Compound, Space group, System, Functional, Result
orthorhombic Hf₁₁Ru, No. 71, "(010) biaxial strain, ε = -3.6%", DFT (r2SCAN), longest distance from Ru to its first shell of neighbours 2.850 Å; strain normal to the (010) plane 5.330 %
monoclinic Sb₂RuFeO₆, No. 8, -1.5% uniaxial strain parallel to [100], DFT (r2SCAN), longest distance from Ru to its first shell of neighbours 2.099 Å; mean transverse strain 0.431 %
monoclinic RuFeP₂, No. 11, "(001) biaxial strain, ε = -0.5%", DFT-PBEsol, longest distance from Ru to its first shell of neighbours 2.459 Å; strain normal to the (001) plane 0.409 %
orthorhombic RuAl₂, No. 70, "(001) biaxial strain, ε = +2%", DFT (r2SCAN), longest distance from Ru to its first shell of neighbours 2.781 Å; strain normal to the (001) plane -0.960 %
orthorhombic WRu₃, No. 44, -4.5% uniaxial strain parallel to [001], DFT (r2SCAN), longest distance from Ru to its first shell of neighbours 2.800 Å; mean transverse strain 1.379 %
orthorhombic MoRu₆Co, No. 35, -0.8% uniaxial strain parallel to [010], DFT (r2SCAN), longest distance from Ru to its first shell of neighbours 2.781 Å; mean transverse strain 0.211 %
triclinic Ru₂As₂TeSe, No. 2, P = 6 GPa, hybrid DFT (HSE06), longest distance from Ru to its first shell of neighbours 2.852 Å; change in volume -3.685 %
RuWO5, Amm2, +0.75% biaxial strain in the (100) plane, DFT (r2SCAN), longest distance from Ru to its first shell of neighbours 2.116 Å; strain normal to the (100) plane -0.084 %
orthorhombic Ti₅Ru₆, No. 71, "(100) biaxial strain, ε = +2%", DFT (r2SCAN), longest distance from Ru to its first shell of neighbours 3.101 Å; strain normal to the (100) plane -1.918 %
orthorhombic RuPt₄NiSi₄, No. 38, +1% uniaxial strain parallel to [100], DFT (r2SCAN), longest distance from Ru to its first shell of neighbours 2.784 Å; mean transverse strain -0.446 %
orthorhombic Ru₇Pt, No. 42, -, DFT (r2SCAN), longest distance from Ru to its first shell of neighbours 2.735 Å
monoclinic RuPd₃Ge₄, No. 6, "(001) biaxial strain, ε = +3%", DFT (r2SCAN), longest distance from Ru to its first shell of neighbours 2.579 Å; strain normal to the (001) plane -2.865 %
orthorhombic V₆CrRu, No. 65, -, DFT (r2SCAN), longest distance from Ru to its first shell of neighbours 2.576 Å
orthorhombic Ti₆Nb₃FeRu₂, No. 65, -4.5% uniaxial strain parallel to [100], DFT (r2SCAN), longest distance from Ru to its first shell of neighbours 2.714 Å; mean transverse strain 2.071 %